{"compound": "Σ13 (320) twin boundary in B20 CoSi", "method": "RPBE", "remark": "not checked against measurements; the cut leaves faces that lie above the crystal's plain ones", "work of separation [J/m²]": 3.07}
{"compound": "V_O + N near the interface of a-SiO2 on a-InGaZnO4 (model 2)", "system": "1.8 Å into the amorphous SiO2 from interface 2", "method": "HISS", "remark": "one site in one model; not checked against measurements", "ΔE of the passivation reaction with N2 molecules as reference, EF = midgap of a-InGaZnO4 (ΔE < 0 exothermic) [eV]": 3.48, "reaction energy of passivation by NH3 with release of 3/2 H2, Fermi level at midgap of amorphous InGaZnO4 (negative = exothermic) [eV]": 4.71}
{"compound": "the reaction Al(CH3)3* → Al(CH3)2* + CH3* on Al-terminated θ-CuAl2(001) precovered with 2.2 hfac per nm²", "system": "1.83 nm² cell, hfac: hexafluoroacetylacetonate", "method": "optB88-vdW//rev-vdW-DF2", "remark": "the same calculation in rev-vdW-DF2 missed its lab check on clean surfaces' barriers; the surface itself rearranges; counts from the reactant's rearranged layer; the search may have missed a lower arrangement of the layer; it binds differently on the clean surface; the clean surface's cell may differ in width", "ΔEa,app (covered − clean), with gas-phase reference states [eV]": 0.55}
{"compound": "free-standing (011) slab of monoclinic (P21/c) HfO2 with 8 cation layers", "system": "2×1 cell, bare", "method": "r2SCAN+rVV10", "remark": "not checked against measurements", "distance between cation planes 1 and 2, counting inward from the surface (average of top and bottom faces) [Å]": 1.253, "distance between cation planes 2 and 3, counting inward from the surface (average of top and bottom faces) [Å]": 2.274, "distance between cation planes 3 and 4, counting inward from the surface (average of top and bottom faces) [Å]": 1.473, "distance between cation planes 4 and 5, counting inward from the surface (average of top and bottom faces) [Å]": 2.178}
{"compound": "decomposition of surface-bound C2H6 to C2H5* and H* on Ru/Si-terminated CsCl-type RuSi (110)", "method": "rev-vdW-DF2", "carbon-hydrogen distance in the activated complex (bond being broken) [Å]": 1.73, "abs(ν_imag) at the TS, rigid slab [cm^-1]": 614, "transition-state net Bader charge of the adsorbate [e]": -0.17, "change in forward activation energy on including zero-point energy [eV]": -0.12}
{"compound": "hydroxylated anatase TiO2(001) at a terminal OH coverage of 4.7 nm⁻²", "system": "O atom (in ClMoO2; bonded to Mo, and to Ti of the surface) of the adsorbed product of the step O-H* + MoO2Cl2 → O-MoO2Cl* + HCl, coverage 0.78 per nm²", "method": "PBEsol ΔSCF on r2SCAN+rVV10 geometries", "remark": "not checked against measurements; the real surface's full reconstruction is left out; the product may have lower forms", "O 1s CLS vs. Mo-bonded O in gas-phase MoO2Cl2 [eV]": -2.23}
{"compound": "the reaction SiClN(CH3)2* → N(CH3)2* + SiCl* on Si-terminated NbSi2(10-12)", "method": "r2SCAN+rVV10//rev-vdW-DF2", "remark": "not checked against measurements", "energy change of the surface reaction, each species adsorbed on its own [eV]": -0.41}
{"compound": "reactant complex of the gas-phase reaction MoH2Cp2 + Si(OH)4 → MoH2(OSi(OH)3)Cp + CpH", "system": "singlet; second reactant: a molecular model of a silanol, in a model with no Si-H; surface modeled: silica", "method": "r2SCAN-D4//ωB97X-D3(BJ)", "remark": "not checked against measurements", "ΔH(298 K) relative to separated reactants [kJ/mol]": -38.4}
{"compound": "pristine Ru(0001) compared to a-SiO2 with a surface OH density of 4.1 per nm²", "system": "initial uptake of (1-ethyl-1,4-cyclohexadiene)(ethylbenzene)ruthenium after the inhibitor bis(dimethylamino)dimethylsilane (100 Pa; a layer with a one-molecule gap in each cell wherever it stays), precursor at 10 Pa", "method": "transition-state theory on r2SCAN+rVV10 (no better than guessing on published processes)", "remark": "this method missed its lab check on sticking probabilities; first steps on ideal surfaces, not a film's selectivity; one patch of a glass that a learned potential made; the limits are for a further step that takes 1 s or no time; the reference surface relaxed to a lower form; the slab has a lower form; this approach missed its lab check on selectivity; uptake on Ru(0001) is rough; uptake on SiO2 is rough", "lower limit of log10 r_uptake(Ru(0001)) − log10 r_uptake(SiO2) at 150 °C": 16.8, "lower limit of log10 r_uptake(Ru(0001)) − log10 r_uptake(SiO2) at 250 °C": 12.8, "lower limit of log10 r_uptake(Ru(0001)) − log10 r_uptake(SiO2) at 350 °C": 8.7, "upper bound of log_10(r_Ru(0001)/r_SiO2), r = uptake rate, at 150 °C": 20.6, "upper bound of log_10(r_Ru(0001)/r_SiO2), r = uptake rate, at 250 °C": 20.5, "upper bound of log_10(r_Ru(0001)/r_SiO2), r = uptake rate, at 350 °C": 20.5}
{"compound": "Si", "system": "interstitial carbon atom, charge +1, 1 unpaired electron, no free-carrier scattering, 1e20 defects/cm³", "method": "HSE06 (partly with r2SCAN force constants) + T-matrix and Boltzmann transport", "remark": "the same calculation in r2SCAN missed its lab check on dopants that give free carriers; leaves out scattering by the defect's spin or reorientation; from a small supercell, whose images affect the defect strongly", "κ_lat at 300 K with defect-induced IFC changes alone (defect mass set to zero) [W/(m K)]": 82.2}
{"compound": "amorphous In-Ga-Zn oxide (In:Ga:Zn = 1:3:2)", "system": "Ga atom (bonded to 4 O; 3.38 Å from the defect) at interstitial H (charge +1; as a hydroxyl; nearest metals Ga at 2.3 Å, Zn at 2.4 Å, Ga at 3.3 Å, Zn at 3.3 Å and Zn at 3.4 Å)", "method": "LAK on r2SCAN geometries", "remark": "such values missed their lab check; a learned potential made the glass", "⁷¹Ga quadrupolar coupling constant C_Q [MHz]": 7.3}
{"compound": "4H-CSi", "space_group": "P63mc", "system": "carbon self-interstitial, 4H polytype, charge -2, on the C site with 4 Si at 1.89 Å, atom: Si with 4 C at 1.70 to 1.89 Å, 1.7 Å from the defect", "method": "HSE06 ΔSCF on r2SCAN geometries", "remark": "such values missed their lab check; the frozen core may make Si's shifts 10 to 20% too large", "Si 2p core-level shift relative to the same site in the perfect crystal [eV]": -2.03, "Si 2p XPS chemical shift vs. the mean of all silicon sites in the defect-free crystal [eV]": -2.01}
{"compound": "clean TiN(100)", "system": "surface Ti atom (bonded to 5 N, and to C of the adsorbate; 0.1 Å above the adsorbate-free surface's top heavy atom) beside intact adsorbed pyridine, coverage 0.86 per nm²", "method": "r2SCAN on r2SCAN+rVV10 geometries", "ground-state partial charge on Ti from Bader analysis [e]": 1.89, "q_Bader(Ti) with the core hole (hole charge included) [e]": 1.52}
{"compound": "short-circuited MoSi2(110)/wurtzite AlN(0001)/MoSi2(110) capacitor", "system": "8 cation planes thick, tetragonal MoSi2 strained to fit the film, abrupt single-domain model, polarized from bottom to top, with one N moved from the film's outermost layer into the electrode at the top interface, one per 75 Å², neutral cell, planes counted from the interface that the polarization points away from", "method": "r2SCAN+rVV10", "remark": "not checked against measurements; an electrode reconstructed", "out-of-plane polar displacement of cations relative to anions in cation layer 7 [Å]": 0.56, "out-of-plane polar displacement of cations relative to anions in cation layer 8 [Å]": 0.71}
{"compound": "HCOOH on CO/Rh(111) at a precoverage of 9.9 CO/nm²", "system": "1.01 nm² cell", "method": "r2SCAN+rVV10//rev-vdW-DF2", "remark": "the same calculation in rev-vdW-DF2 missed its lab check on clean surfaces; the slab's lower magnetic state isn't used", "adsorption energy (negative values indicate binding) [eV]": -1.17}
{"compound": "polar orthorhombic (Pca21) ZrO2 with Ce on 25% of the cation sites", "system": "stress-free, one quasi-random Zr24Ce8O64 cell", "method": "r2SCAN+rVV10", "remark": "the polar phase is strongly distorted", "cell volume normalised by the number of cation sites [Å^3]": 35.81, "mean polar off-site displacement of the anion sublattice from fluorite [Å]": 0.208}
{"compound": "amorphous-phase InGaZnO4", "system": "O atom (bonded to 1 In and 2 Ga; 3.27 Å from the defect) at an O vacancy holding one H (charge +1; as H on metal; the missing O was bonded to 3 In and 1 Zn; nearest metals Zn at 1.9 Å, In at 2.0 Å, In at 2.4 Å, In at 2.4 Å and Ga at 3.5 Å)", "method": "LAK on r2SCAN geometries", "remark": "such values missed their lab check; a learned potential made the glass", "electric quadrupole coupling constant C_Q of the O-17 nucleus [MHz]": 4.00}
{"compound": "Si2Ti", "space_group": "Fddd", "system": "palladium atom occupying a titanium lattice site, rich limits set by the pure elements or spontaneous vacancies, ignoring other compounds", "method": "PBEsol on r2SCAN geometries", "remark": "not checked against measurements", "dissolution energy of Pd from bulk Pd (Ti-rich) [eV]": 1.50, "dissolution energy of Pd from bulk Pd (Si-rich) [eV]": -0.51}
{"compound": "gas-phase silylation Mo((CH3)3CN)2(N(CH3)2)2 + SiH4 → Mo((CH3)3CN)2(N(CH3)2)(SiH3) + HN(CH3)2", "method": "transition-state theory with Eckart tunneling on PBE0-D3(BJ)//ωB97X-D3(BJ)", "remark": "not checked against measurements", "log₁₀ of the second-order rate constant (cm³ molecule⁻¹ s⁻¹) in the infinite-pressure limit at 100 °C": -29.9, "log₁₀ of the second-order rate constant (cm³ molecule⁻¹ s⁻¹) in the infinite-pressure limit at 200 °C": -26.5, "log₁₀ of the second-order rate constant (cm³ molecule⁻¹ s⁻¹) in the infinite-pressure limit at 300 °C": -24.2, "log₁₀ of the second-order rate constant (cm³ molecule⁻¹ s⁻¹) in the infinite-pressure limit at 400 °C": -22.6}
{"compound": "HCl/a-SiO2 with 4.1 surface Si-CH3 groups per nm²", "system": "coverage 0.69 per nm², intact", "method": "ωB97M-V//r2SCAN+rVV10", "remark": "not checked against measurements; one small patch, and a learned potential made the glass", "E_ads (negative for stable adsorption) [eV]": -0.36}
{"compound": "fluorinated α-Al2O3(0001), with 15.3 bridging F per nm²", "system": "recoil ejection of F from the surface, kick along the outward normal to the F atom, which has 2 F-Al bonds to the surface and is outermost, 1.37 nm² cell at 0 K, one trajectory after a recoil of 9.357 eV", "method": "r2SCAN molecular dynamics", "ΔE_pot(t = 63.84 fs) [eV]": 7.74}
{"compound": "MoP", "space_group": "P-6m2", "system": "Ru migration by the vacancy mechanism, on P's site, paired with a vacancy of P, rich limits set by the pure elements or spontaneous vacancies, ignoring other compounds", "method": "optB86b-vdW on r2SCAN geometries", "remark": "the same calculation in r2SCAN missed its lab check; an upper bound; a lower path may be missing; diffusion in real samples may be far faster", "diffusion activation energy at the equilibrium vacancy concentration under Mo-rich conditions [eV]": 2.86, "diffusion activation energy at the equilibrium vacancy concentration under P-rich conditions [eV]": 4.23}
{"compound": "N dangling bond bonded to two Si, close to the interface of Si3N4 on (001) Si", "system": "4.4 Å into the amorphous Si3N4 from interface 1, total charge 0, reaction: N• + H2 → N-H + H", "method": "HISS", "remark": "one path at one site in one model; the products have a lower arrangement; not checked against measurements", "final-state energy on the reaction path, measured from the unreacted neutral dangling bond and isolated H2 [eV]": 0.07}
{"compound": "Al3Sc", "space_group": "Pm-3m", "system": "suspended (110)-oriented film, 0.72 nm in thickness,, 5 atomic layers, both faces Al-terminated, with 4.2 F atoms/nm² adsorbed in an ordered layer on the top face, 300 K, current along [1-10]", "method": "RPBE on rescaled r2SCAN geometries", "remark": "not checked against measurements", "conductance per unit width in the ballistic limit (Fermi energy shifted by -0.2 eV) [G₀/nm]": 5.70, "conductance per unit width in the ballistic limit (Fermi energy shifted by -0.1 eV) [G₀/nm]": 5.70, "conductance per unit width in the ballistic limit (Fermi energy shifted by +0.1 eV) [G₀/nm]": 4.59, "conductance per unit width in the ballistic limit (Fermi energy shifted by +0.2 eV) [G₀/nm]": 4.19}